DFT results

Calculations on cubic HfRuNiAl (space group F4̄3m) with GGA-PBEsol yield a wavenumber of the lowest-lying optical phonon at the Brillouin zone centre (negative if imaginary) of 182.3 1/cm.

Calculations on orthorhombic Mn₃CoNi₂ (space group Pmmm) with r²SCAN (remark: not the ground state) yield an electronic density of states near the Fermi level (within about 0.2 eV) of 0.537 states/eV per atom, a DOS spin polarization near E_F of -44.68 % and a largest on-site spin moment of 3.520 μB.

Calculations on orthorhombic Ca₂Al₃ (space group Fdd2) with r²SCAN yield a cell volume per atom of 24.5 Å^3/atom.

Calculations on monoclinic ordered Cd₀.₅Hg₀.₅Se (space group Cm) (-1.5% biaxial strain parallel to (001)) with Stillinger-Weber (force field) yield a cell volume per atom of 27.4 Å^3/atom.

Calculations on tetragonal ZnAlBO₄ (space group I4̄) (+1.6% (001) biaxial strain, out-of-plane dimension fixed) with r2SCAN+D4 yield a calculated bandgap energy of 4.56 eV.

With SOGGA, we obtain for GaAl2P3 (space group I-4m2) (-1.2% uniaxial strain along [001]) a cell volume per atom of 20.1 Å^3/atom.

Calculations on MgYPt2 (space group P4/mmm) with HSE yield a cell volume per atom of 18.5 Å^3/atom.

With HSE, we obtain for rhombohedral RbCO₃ (space group R3̄c) a K_0 of 14 GPa.

Calculations on SrHfN2 (space group P4/nmm) with HSE yield a calculated bandgap energy of 2.65 eV.

With r²SCAN, we obtain for tetragonal Zr₂TaRh (space group P4/mmm) a D_calc of 10.22 g/cc, a mean distance to the closest neighbouring atom of 2.880 Å, a cell length a of 3.296 Å, a lattice parameter c of 6.973 Å and an average distance from the Zr site to its 14 nearest neighbors of 3.103 Å.

With r2SCAN+D3(BJ), we obtain for monoclinic Nb₄C₂SeSTe₂ (space group Cm) a heat of formation of -0.83 eV atom⁻¹.

With PET-MAD-S 1.6 (machine-learned potential), we obtain for tetragonal Cd₂GeTe₄ (space group I4̄) a heat of formation of -0.35 eV atom⁻¹.